fluorine-terminated m-ZrO2(-111) with a F surface density of 18.0 nm⁻², reaction Zr(CH3CN)2* + 4 F* → Zr vacancy + ZrF4(CH3CN)2(g) at a top Zr atom (originally bonded to 6 F; already out on the surface, 6.4 Å from its lattice site), in a rebuilt form of the surface, 1.33 nm² cell; HSE06-D3(BJ)//r²SCAN+rVV10 (remark: not checked against measurements; a state may be metastable; includes a rearrangement of the surface; the surface has many rebuilt forms, and lower ones may exist; the surface is metastable, as it has a lower form); ΔE_des of the etch product 4.03 eV